Computed values

When wurtzite Al₀.₆₇Sc₀.₃₃N with 16.7% B on the cation sublattice (film orientation (0001), biaxial strain -2%, one Al₂₄Sc₁₆B₈N₄₈ SQS, switching path: uniform, via layered hexagonal) is calculated with r²SCAN+rVV10 (remark: this method missed its lab check; real films switch at far lower fields), the homogeneous-switching coercive field from the path's steepest slope, forward is 33.5 MV/cm and the intrinsic switching field from the maximum slope of the energy path, backward is 25.2 MV/cm.